Cu (copper) (Fm-3m), substitutional Ni-S pair (both on Cu sites), separated by 2.21 Å, their lattice sites by 2.53 Å, 4 host atoms adjacent to both, 108-site supercell / r2SCAN meta-GGA / Ni site moment, m(Ni): 0.00 μB / S site moment, m(S): 0.00 μB